Relaxed structures from a DFT study of Sn at the Σ5 (001) twist grain boundary in fcc Ir

They can include metastable forms and reference structures, such as a clean host or a free molecule. Learned potentials proposed many of the starting structures, and made any amorphous part.

A periodic cell (139 Ir and 1 Sn atoms), relaxed in r2SCAN with the first 20 atoms held:
140
Lattice="6.0794 6.0794 0 -6.0794 6.0794 0 -1.2228 -2.4329 27.4378" pbc="T T T"
Ir -0.001 0.001 0.864
Ir -0.001 6.08 0.864
Ir -1.23 2.445 1.172
Ir 1.23 3.635 1.172
Ir -2.444 4.85 1.172
Ir 3.635 4.849 1.172
Ir -3.634 7.31 1.171
Ir 2.445 7.31 1.171
Ir -1.23 8.524 1.172
Ir 1.23 9.714 1.172
Ir -1.815 -0.624 26.271
Ir -0.621 1.839 26.271
Ir -3.026 3.052 26.274
Ir 3.053 3.052 26.274
Ir -5.492 4.243 26.271
Ir 0.587 4.243 26.271
Ir -1.815 5.455 26.271
Ir -0.621 7.919 26.271
Ir -4.259 6.686 26.572
Ir 1.82 6.686 26.572
Ir 0.606 1.812 2.996
Ir -3.039 3.04 3.034
Ir 3.04 3.04 3.035
Ir -0.605 4.267 3
Ir -4.265 5.472 3
Ir 1.814 5.474 2.998
Ir -1.811 6.686 2.998
Ir 4.268 6.687 3
Ir 0.607 7.892 2.999
Ir -0.605 10.347 2.997
Ir 0.001 0.001 4.933
Ir -1.204 2.43 4.937
Ir 1.207 3.644 4.935
Ir -2.429 4.874 4.936
Ir 3.646 4.874 4.935
Ir 0.001 6.08 4.932
Ir -3.643 7.285 4.935
Ir 2.431 7.286 4.937
Ir -1.205 8.515 4.935
Ir 1.206 9.73 4.937
Ir -0.633 4.265 6.844
Ir -4.263 5.446 6.844
Ir 4.266 6.713 6.843
Ir 0.635 7.895 6.843
Ir 0.625 1.821 6.856
Ir -3.038 3.04 6.86
Ir 3.041 3.04 6.863
Ir 1.822 5.457 6.855
Ir -1.819 6.702 6.855
Ir -0.622 10.338 6.856
Ir 0.002 0 8.78
Ir -1.207 2.424 8.779
Ir 1.178 3.652 8.754
Ir -2.423 4.87 8.779
Ir 3.652 4.903 8.754
Ir 0.002 6.079 8.78
Ir -3.65 7.256 8.754
Ir 2.426 7.289 8.779
Ir -1.174 8.507 8.754
Ir 1.21 9.735 8.779
Sn 3.042 3.039 10.65
Ir -1.847 0.596 10.719
Ir 0.575 1.776 10.743
Ir -3.037 3.039 10.676
Ir -0.593 4.233 10.72
Ir -4.229 5.484 10.719
Ir 1.777 5.506 10.742
Ir -1.773 6.653 10.743
Ir 0.598 7.927 10.72
Ir -0.571 10.384 10.743
Ir -1.244 2.425 12.56
Ir 1.2 3.634 12.592
Ir -4.828 3.656 12.559
Ir -2.426 4.83 12.561
Ir 3.634 4.879 12.59
Ir -3.627 7.279 12.592
Ir 2.432 7.328 12.562
Ir -1.192 8.526 12.593
Ir 0.005 -0.001 12.866
Ir 0.004 6.077 12.865
Ir -3.045 3.039 14.612
Ir 3.034 3.04 14.591
Ir -0.603 1.81 14.902
Ir -5.491 4.268 14.899
Ir 0.595 4.278 14.918
Ir -1.813 5.486 14.897
Ir 4.273 5.481 14.915
Ir -4.285 6.679 14.913
Ir 1.802 6.674 14.896
Ir -0.609 7.88 14.921
Ir -2.437 1.227 16.732
Ir 1.223 2.433 16.736
Ir -1.237 3.649 16.728
Ir -3.656 4.851 16.732
Ir 2.428 4.856 16.74
Ir -2.442 7.302 16.739
Ir 1.227 8.509 16.731
Ir -1.232 9.724 16.734
Ir -0.004 0.002 16.774
Ir -0.005 6.08 16.775
Ir -1.84 -0.604 18.67
Ir -0.611 1.833 18.669
Ir -3.046 3.039 18.664
Ir 3.034 3.039 18.665
Ir -5.478 4.245 18.669
Ir 0.601 4.244 18.67
Ir -1.84 5.474 18.669
Ir -4.25 6.683 18.677
Ir 1.829 6.684 18.676
Ir -0.61 7.914 18.671
Ir -0.003 -0.007 20.597
Ir -2.43 1.226 20.589
Ir -4.874 2.422 20.59
Ir 1.205 2.421 20.59
Ir -1.223 3.655 20.582
Ir -3.653 4.863 20.589
Ir 2.426 4.863 20.589
Ir -0.004 6.072 20.597
Ir -2.43 7.304 20.589
Ir -1.222 9.736 20.583
Ir -1.827 -0.598 22.509
Ir -0.615 1.813 22.51
Ir -3.055 3.042 22.503
Ir 3.025 3.043 22.504
Ir -5.464 4.252 22.51
Ir 0.615 4.251 22.509
Ir -1.826 5.482 22.509
Ir -4.258 6.688 22.514
Ir 1.82 6.688 22.514
Ir -0.615 7.894 22.509
Ir 0.008 0.001 24.449
Ir -2.45 1.215 24.446
Ir -4.865 2.422 24.444
Ir 1.215 2.423 24.445
Ir -1.221 3.646 24.403
Ir -3.651 4.873 24.443
Ir 2.428 4.874 24.442
Ir 0.008 6.081 24.448
Ir -2.45 7.294 24.446
Ir -1.221 9.725 24.403

A slab (139 Ir and 1 Sn atoms), relaxed in r2SCAN with the first 20 atoms held:
140
Lattice="6.0794 6.0794 0 -6.0794 6.0794 0 0 0 38.07" pbc="T T F"
Ir -0.622 1.843 17.868
Ir -3.026 3.053 17.868
Ir 3.053 3.053 17.868
Ir 0.588 4.247 17.868
Ir -1.816 5.457 17.868
Ir 4.263 5.458 17.868
Ir -0.622 7.922 17.868
Ir 0.588 10.327 17.868
Ir -4.258 6.689 18.172
Ir 1.821 6.69 18.172
Ir -1.219 3.65 19.899
Ir -1.219 9.73 19.899
Ir 0.013 1.208 20.204
Ir 2.418 2.418 20.204
Ir -4.856 4.882 20.204
Ir 1.223 4.883 20.204
Ir -2.451 6.092 20.204
Ir 3.628 6.093 20.204
Ir 0.013 7.287 20.204
Ir 2.418 8.497 20.204
Ir -0.611 1.827 6.496
Ir -3.043 3.043 6.496
Ir 3.036 3.043 6.496
Ir 0.604 4.257 6.496
Ir -1.828 5.473 6.496
Ir 4.252 5.473 6.496
Ir -4.259 6.69 6.494
Ir 1.82 6.69 6.494
Ir -0.611 7.906 6.496
Ir 0.605 10.336 6.496
Ir -0.003 0.004 8.31
Ir 1.214 2.434 8.311
Ir -1.219 3.65 8.309
Ir -3.653 4.866 8.311
Ir 2.426 4.867 8.311
Ir -0.003 6.084 8.31
Ir -2.436 7.296 8.31
Ir 3.644 7.296 8.31
Ir 1.214 8.513 8.311
Ir -1.219 9.73 8.309
Ir -0.611 1.826 10.25
Ir 3.036 3.042 10.249
Ir 0.604 4.259 10.249
Ir -1.827 5.474 10.25
Ir 4.252 5.474 10.25
Ir -0.611 7.905 10.25
Ir 3.036 9.121 10.249
Ir 0.604 10.338 10.249
Ir -4.259 6.69 10.255
Ir 1.82 6.69 10.256
Ir 1.206 2.433 12.18
Ir -1.219 3.65 12.172
Ir -3.644 4.867 12.18
Ir 2.435 4.867 12.18
Ir -0.002 6.075 12.18
Ir -2.437 7.305 12.18
Ir 3.643 7.305 12.18
Ir 1.206 8.513 12.18
Ir -1.219 9.73 12.172
Ir -0.002 12.154 12.18
Ir -0.613 1.816 14.096
Ir 3.025 3.045 14.096
Ir 0.616 4.255 14.096
Ir -1.825 5.484 14.096
Ir 4.254 5.484 14.096
Ir -4.259 6.69 14.101
Ir 1.82 6.69 14.101
Ir -0.613 7.896 14.096
Ir 3.025 9.125 14.096
Ir 0.616 10.334 14.096
Ir 1.214 2.424 16.036
Ir -1.219 3.65 15.994
Ir -3.652 4.877 16.036
Ir 2.427 4.876 16.036
Ir -6.072 6.083 16.037
Ir 0.008 6.083 16.036
Ir -2.446 7.297 16.037
Ir 3.633 7.297 16.036
Ir 1.214 8.503 16.036
Ir -1.219 9.73 15.995
Ir -1.826 1.839 22.036
Ir 0.593 3.042 22.036
Ir -3.032 4.258 22.036
Ir 3.046 4.257 22.035
Ir -0.613 5.462 22.036
Ir -1.825 7.916 22.036
Ir 0.594 9.123 22.035
Ir -0.614 11.543 22.036
Ir -4.259 6.69 22.073
Ir 1.82 6.69 22.073
Ir -0.016 1.215 23.973
Ir 2.426 2.444 23.975
Ir -1.219 3.65 23.969
Ir 1.215 4.854 23.974
Ir -2.423 6.085 23.973
Ir 3.653 6.085 23.977
Ir -0.012 7.295 23.977
Ir 2.426 8.526 23.974
Ir -1.219 9.73 23.969
Ir 1.215 10.936 23.975
Ir 0.598 3.023 25.896
Ir -3.037 4.277 25.896
Ir 3.036 4.263 25.892
Ir -0.593 5.468 25.896
Ir 5.474 5.475 25.892
Ir -4.259 6.69 25.892
Ir 1.82 6.69 25.892
Ir -1.833 7.905 25.892
Ir 4.234 7.912 25.896
Ir 0.605 9.117 25.892
Ir -0.003 1.222 27.818
Ir 2.433 2.435 27.819
Ir -1.219 3.65 27.813
Ir 1.208 4.867 27.818
Ir -2.436 6.079 27.818
Ir 3.646 6.077 27.819
Ir -0.005 7.303 27.819
Ir 2.432 8.513 27.818
Ir -1.22 9.73 27.823
Ir 1.207 10.945 27.819
Ir 0.607 3.032 29.746
Ir -3.046 4.268 29.746
Ir -0.601 5.478 29.747
Ir -4.259 6.69 29.75
Ir 1.82 6.69 29.75
Ir 4.242 7.902 29.747
Ir 3.05 4.249 29.753
Ir 5.458 5.459 29.755
Ir -1.818 7.921 29.755
Ir 0.591 9.131 29.753
Ir -0.015 1.211 31.565
Ir 2.402 2.425 31.581
Ir -1.22 3.65 31.555
Ir -4.842 4.876 31.581
Ir 1.219 4.854 31.565
Ir -2.424 6.089 31.565
Ir 3.635 6.105 31.581
Ir 0.005 7.276 31.581
Ir 2.421 8.527 31.565
Sn -1.22 9.73 32.185

A slab (140 Ir and 1 Sn atoms), relaxed in r2SCAN with the first 20 atoms held:
141
Lattice="6.0794 6.0794 0 -6.0794 6.0794 0 0 0 38.07" pbc="T T F"
Ir -0.622 1.843 17.868
Ir -3.026 3.053 17.868
Ir 3.053 3.053 17.868
Ir 0.588 4.247 17.868
Ir -1.816 5.457 17.868
Ir 4.263 5.458 17.868
Ir -0.622 7.922 17.868
Ir 0.588 10.327 17.868
Ir -4.258 6.689 18.172
Ir 1.821 6.69 18.172
Ir -1.219 3.65 19.899
Ir -1.219 9.73 19.899
Ir 0.013 1.208 20.204
Ir 2.418 2.418 20.204
Ir -4.856 4.882 20.204
Ir 1.223 4.883 20.204
Ir -2.451 6.092 20.204
Ir 3.628 6.093 20.204
Ir 0.013 7.287 20.204
Ir 2.418 8.497 20.204
Ir -0.611 1.827 6.495
Ir -3.043 3.043 6.495
Ir 3.036 3.043 6.495
Ir 0.605 4.257 6.495
Ir -1.827 5.473 6.495
Ir 4.252 5.473 6.495
Ir -4.259 6.69 6.493
Ir 1.82 6.69 6.493
Ir -0.611 7.906 6.495
Ir 0.605 10.336 6.495
Ir -0.003 0.004 8.309
Ir 1.215 2.434 8.31
Ir -1.219 3.65 8.308
Ir -3.653 4.866 8.31
Ir 2.426 4.866 8.31
Ir -0.003 6.084 8.309
Ir -2.435 7.296 8.309
Ir 3.644 7.296 8.309
Ir 1.215 8.513 8.31
Ir -1.219 9.73 8.308
Ir -0.611 1.826 10.249
Ir 3.037 3.042 10.249
Ir 0.605 4.259 10.249
Ir -1.827 5.474 10.249
Ir 4.252 5.474 10.249
Ir -0.611 7.905 10.249
Ir 3.037 9.121 10.249
Ir 0.605 10.338 10.249
Ir -4.259 6.69 10.255
Ir 1.82 6.69 10.255
Ir 1.206 2.433 12.179
Ir -1.219 3.65 12.172
Ir -3.644 4.867 12.179
Ir 2.435 4.867 12.179
Ir -0.002 6.075 12.179
Ir -2.437 7.305 12.179
Ir 3.643 7.305 12.179
Ir 1.206 8.512 12.179
Ir -1.219 9.73 12.172
Ir -0.002 12.154 12.179
Ir -0.613 1.816 14.096
Ir 3.025 3.045 14.095
Ir 0.616 4.255 14.095
Ir -1.825 5.484 14.096
Ir 4.254 5.484 14.096
Ir -4.259 6.69 14.1
Ir 1.82 6.69 14.1
Ir -0.613 7.896 14.096
Ir 3.025 9.125 14.095
Ir 0.616 10.334 14.095
Ir 1.214 2.424 16.035
Ir -1.219 3.65 15.995
Ir -3.652 4.876 16.036
Ir 2.427 4.876 16.035
Ir -6.071 6.083 16.036
Ir 0.008 6.083 16.036
Ir -2.446 7.297 16.036
Ir 3.633 7.297 16.036
Ir 1.214 8.503 16.035
Ir -1.219 9.73 15.995
Ir -1.826 1.838 22.035
Ir 0.595 3.042 22.037
Ir -3.033 4.258 22.035
Ir 3.046 4.258 22.038
Ir -0.612 5.461 22.035
Ir -1.825 7.918 22.035
Ir 0.593 9.123 22.035
Ir -0.613 11.543 22.036
Ir -4.258 6.691 22.076
Ir 1.819 6.69 22.077
Ir -0.014 1.216 23.976
Ir 2.428 2.444 23.976
Ir -1.22 3.649 23.97
Ir 1.214 4.855 23.976
Ir -2.423 6.085 23.975
Ir 3.653 6.085 23.977
Ir -0.014 7.295 23.976
Ir 2.424 8.524 23.974
Ir -1.218 9.731 23.972
Ir 1.216 10.937 23.974
Ir 0.604 3.035 25.891
Ir -3.042 4.266 25.885
Ir 3.038 4.266 25.891
Ir -0.602 5.469 25.894
Ir -4.256 6.692 25.902
Ir 1.821 6.69 25.9
Ir -1.835 7.908 25.892
Ir 4.242 7.905 25.893
Ir 0.602 9.118 25.893
Ir -0.604 11.553 25.891
Ir -0.004 1.219 27.821
Ir 2.428 2.436 27.826
Ir -1.216 3.655 27.811
Ir 1.213 4.867 27.825
Ir -2.44 6.085 27.816
Ir 3.646 6.082 27.826
Ir -0.004 7.298 27.82
Ir 2.435 8.512 27.816
Ir -1.22 9.729 27.819
Ir 1.208 10.941 27.816
Ir -1.816 1.84 29.749
Ir -3.043 4.257 29.748
Ir -0.626 5.484 29.748
Ir 0.617 9.114 29.748
Ir 0.612 3.051 29.773
Ir 3.037 4.256 29.761
Ir 5.459 5.468 29.774
Ir -4.268 6.677 29.75
Ir 1.826 6.683 29.775
Ir -1.831 7.914 29.774
Ir -0.002 1.218 31.573
Ir -1.231 3.651 31.573
Ir -4.855 4.868 31.571
Ir 1.193 4.874 31.603
Ir -2.436 6.072 31.572
Ir 3.652 6.102 31.604
Ir -0.003 7.298 31.574
Ir -3.66 8.495 31.604
Ir 2.428 8.525 31.572
Ir -1.199 9.722 31.606
Sn 3.037 4.26 33.539
